Compound  Space group  System  Theory  Remark  ΔE_sub [eV]
MgHg₂Te₃  Imm2  Be on the Mg site (BeMg), sublattice concentration 1/5  DFT (PBEsol)  -  1.11
Pt5InGe  P4/mmm  Ag substituting for Pt (12-fold site), 1 in 20  MACE-MPA-0 (machine-learned potential)  -  0.36
Sr₃Al₂Si₂  C2/m  Cd on the Al site (CdAl), sublattice concentration 1/10  DFT (PBEsol)  -  0.24
MnCo4Ga3  R-3m  Ge substituting for Ga (14-fold site), 1 in 12  SevenNet-l3i5 (machine-learned potential)  -  0.06
In₃AsSSe₂  Pmn2₁  Si on the As site (SiAs), sublattice concentration 1/4  DFT (PBEsol)  -  1.27
orthorhombic potassium niobate  -  Ge on the Nb site (GeNb), sublattice concentration 1/8  AM05  doubtful: it includes the strain energy of another functional's geometry  5.87
RuPdP  F-43m  Au substituting for Pd, 1 in 8  PET-OMat-S (machine-learned potential)  -  1.42
γ-Ge3N4  Fd-3m  Na substituting for Ge (6-fold site), 1 in 12  r2SCAN+rVV10  doubtful: it includes the strain energy of another functional's geometry  5.40